monoclinic Sn$_{4}$STe$_{3}$ [Pm]
functional: WC
remark: doubtful: it includes the strain energy of another functional's geometry
formation energy: -0.31 eV/atom

trigonal TiSi$_{2}$C$_{2}$Sn [P3m1]
functional: r2SCAN
theoretical band gap: 0.00 eV

rhombohedral Rb$_{2}$Ni$_{3}$SnF$_{12}$ [R-3m]
functional: PBE+U
volume: 16.5 Å³/atom

tetragonal Pb$_{2}$HfZrO$_{6}$ [P4/mmm], at 9 GPa
functional: MACE-MPA-0+D3(BJ) (machine-learned potential)
remark: without LO-TO splitting
highest zone-center phonon: 822 cm-1

orthorhombic VSeO$_{5}$ [Pnma]
functional: SevenNet-l3i5 (machine-learned potential)
volume: 14.8 Å³/atom

rock salt CsBr [Fm-3m]
functional: PET-MAD-S 1.6 (machine-learned potential)
bulk modulus: 10 GPa
lab value: CsBr (CsCl structure, Pm-3m): bulk modulus = 15.93 GPa (298 K, from single-crystal elastic constants)

orthorhombic Te$_{2}$V$_{2}$O$_{9}$ [Fdd2]
functional: PBE
longest distance from V to its first shell of neighbours: 2.091 Å

MgZnO2 [Cm]
functional: MACE-MPA-0 (machine-learned potential)
formation energy: -2.14 eV/atom

Ru4GeSi3 [R3]
functional: PBEsol
remark: without LO-TO splitting
highest zone-center phonon: 437 cm-1

orthorhombic In$_{2}$SeS [Pmn2$_{1}$]
functional: MACE-MPA-0 (machine-learned potential)
lowest optical phonon at the zone centre (negative if imaginary): 34.96 cm⁻¹

In2GaAlO6 [P-6m2], -2.25% biaxial strain in the (0001) plane
functional: PBE0@PBE
theoretical band gap: 4.09 eV

tetragonal TaGe$_{2}$ [I4/mmm], on the lattice of WGe2
functional: PW91
theoretical band gap: 0.00 eV
lab value: unstrained TaGe2 (phase not stated): band gap = 0 eV (metallic, no gap)